Computed values

compound	symmetry	system	method	remark	result	measured
Ba3Pt7Cu2	No. 166	neutral V(Cu), calculated in a cell of 36 atoms	r2SCAN	-	electronic DOS in a window of about ±0.4 eV centered on the Fermi energy 0.404 states/eV per atom	-
NbCo2Pt	No. 123	neutral Nb(Pt), calculated in a cell of 32 atoms	r2SCAN	-	mean outward relaxation of the nearest neighbours around the defect 0.024 Å; maximum atomic displacement in the host lattice 0.043 Å	-
SnWMoS6	-	neutral S vacancy (next to 1 Sn and 2 W) in a sheet, 27-atom cell	r2SCAN	-	geometric thickness (center to center of the outermost atoms) 3.308 Å; mean outward relaxation of the nearest neighbours around the defect 0.249 Å; maximum atomic displacement in the host lattice 1.532 Å	-
MgScIrNi(110) surface	No. 216	4.4 Å thick film	HSE06	doubtful	work function 3.54 eV	-
K2Na2HgAs2	R-3m	(0001) surface, 9.4 Å film	LDA	-	VBM depth below vacuum 2.35 eV	-
TiCoNiAl5	No. 107	-	EAM (force field)	doubtful: it relaxed to a cell whose proportions differ from the given one's by over 8%	mixing energy relative to TiNi2Al5 and TiCo2Al5 in the I4/mmm structure 0.244 meV/atom	-
SiSe2	No. 14	Cr(Si) (site 1 of 2), 1 in every 8 substituted	HSE06+D3(BJ)	-	substitution energy E_sub 0.96 eV	-
L10 NiFe	No. 123	-	WC	-	electronic DOS in a window of about ±0.4 eV centered on the Fermi energy 0.752 states/eV per atom; electron spin polarization in an energy window around EF -34.54 %; largest single-site spin moment (m_max) 2.634 μ_B	Fe0.5Ni0.5 (alloy, Fm-3m): ordered moment 2.6 μB (for Fe, neutron diffraction and magnetometry)